Formula, System, Functional, Remark, Thermochemical onset at 0 K [eV]
OH⁻ + TiCl(OH)2 fragmentation channel in DEA to gaseous TiCl(OH)3, -, PBE0-D3(BJ)//ωB97X-D3(BJ), not checked against measurements, 2.75
dissociative attachment of an electron to an isolated SiCl2(py) molecule to give SiCl(py) and an atomic chlorine anion, py: pyridine, PBE0-D3(BJ)//ωB97X-D3(BJ), not checked against measurements, 0.46
gas-phase ion-pair formation e⁻ + MoCl2(PMe3)2 → MoCl(PMe3)2⁺ + Cl⁻ + e⁻, -, ωB97M-V//ωB97X-D3(BJ), not checked against measurements; a ground state's spin is unsure, 6.25
the gas-phase dissociative ionization e⁻ + CrOF3 → CrOF2⁺ + F + 2 e⁻, -, ωB97M-V//ωB97X-D3(BJ), not checked against measurements; the double hybrid and the other functionals disagree, 14.76
gas-phase dissociative ionization e⁻ + nOctSH → CH2CH2CH2CH2CH2CH2SH + C2H5⁺ + 2 e⁻, parent molecule: 1-octanethiol, r2SCAN-D4//ωB97X-D3(BJ), not checked against measurements, 11.61
the gas-phase dissociative ionization e⁻ + SnCl(OH)2 → SnCl(OH)⁺ + OH + 2 e⁻, -, PBE0-D3(BJ)//ωB97X-D3(BJ), not checked against measurements, 11.41
the gas-phase dissociative electron attachment e⁻ + BCl2(PH3) → BCl(PH3) + Cl⁻, -, CCSD(T)//ωB97X-D3(BJ), "not checked against measurements; a ground state's spin is unsure; a ligand is only loosely held, with no true bond", 0.56
gas-phase dissociative ionization e⁻ + HNMe2 → CH2NHMe + H⁺ + 2 e⁻, parent molecule: dimethylamine, PBE0-D3(BJ)//ωB97X-D3(BJ), -, 17.37
the gas-phase dissociative ionization e⁻ + GeH(OH) → GeH⁺ + OH + 2 e⁻, -, r2SCAN-D4//ωB97X-D3(BJ), not checked against measurements, 12.21
gas-phase dissociative ionization e⁻ + SiMe(OMe)3 → Si(OMe)3⁺ + CH3 + 2 e⁻, -, B2GP-PLYP-D3(BJ)//ωB97X-D3(BJ), not checked against measurements, 10.03
gas-phase dissociative electron attachment e⁻ + MgH(OMe) → Mg(OMe)⁻ + H, -, ωB97M-V//ωB97X-D3(BJ), not checked against measurements, 1.83
gas-phase dissociative ionization e⁻ + Al(vinyl)Cl → AlCl + C2H3⁺ + 2 e⁻, -, r2SCAN-D4//ωB97X-D3(BJ), not checked against measurements, 10.67